{"compound": "trigonal SnI2O3S2", "space_group": "#152", "method": "rev-vdW-DF2", "calculated band gap [eV]": 0.74}
{"compound": "orthorhombic Sr2Pd2Al", "space_group": "#43", "method": "DFT (PBEsol)", "density of states within about 0.2 eV of the Fermi level [states/eV per atom]": 0.535}
{"compound": "cubic Tl2CdZnF6", "space_group": "#225", "method": "DFT (PBEsol)", "Poisson's ratio (Hill average)": 0.371, "longitudinal speed of sound in a polycrystal [km/s]": 3.731, "transverse speed of sound in a polycrystal [km/s]": 1.689, "elastic Debye temperature [K]": 228.4}
{"compound": "Rb2BaSiSe4", "space_group": "I-42m", "method": "SG4", "remark": "doubtful", "hole mass (harmonic mean over directions) [m_e]": 1.381}